DFT results

ZrCdF6 (P-31c), under biaxial strain of -1.5% in the (0001) plane / PET-MAD-S 1.6 (machine-learned potential) / elastic strain energy: 0.631 meV per atom / average in-plane stress (tensile positive): -0.450 GPa
In7Te (Fm-3m), ε = +1.6% along [111], all other strain components zero / r2SCAN / elastic strain energy: 1.259 meV per atom / σ (uniaxial, tension positive): 0.933 GPa
VNaCs2I6 (P-3m1), strained +4.5% in shear between [1-100] and [0001] / MACE-MPA-0 (machine-learned potential) / elastic strain energy: 0.824 meV per atom / shear stress: 0.122 GPa
Pt2NbLi (P4/mmm), +2% equibiaxial strain in (001), other strain components zero / SevenNet-0 (machine-learned potential) / elastic strain energy: 9.832 meV per atom / average in-plane stress (tensile positive): 4.628 GPa
zinc-blende HgS, ε = +3.6% along [110], all other strain components zero / SevenNet-l3i5 (machine-learned potential) / elastic strain energy: 7.599 meV per atom / σ (uniaxial, tension positive): 2.465 GPa
Mg2GeSe4 (Fd-3m), -0.75% biaxial strain in the (001) plane / mBEEF / elastic strain energy: 0.674 meV per atom / average in-plane stress (tensile positive): -0.667 GPa
Ir2Rh4Al3Ga3 (Pmmm), +2.4% uniaxial strain along [100] / r2SCAN / elastic strain energy: 3.599 meV per atom / σ (uniaxial, tension positive): 2.849 GPa
lapieite (NiCuSbS3), +1% equibiaxial strain in (001), other strain components zero / PBEsol / elastic strain energy: 1.256 meV per atom / average in-plane stress (tensile positive): 1.276 GPa